{"compound": "amorphous Ta2O5 with 4.7 OH per nm²", "system": "reaction Ru(acac)2(CO)2 → Ru(acac)(CO)2* + acac* (Ru(acac)2(CO)2 = bis(acetylacetonato)dicarbonylruthenium), 1.27 nm² cell", "method": "ωB97M-V//r²SCAN+rVV10", "remark": "not checked against measurements; one patch of a glass that a learned potential made; the slab has a lower form", "E(adsorbed products) − E(separated reactants), with the surface annealed [eV]": -0.44}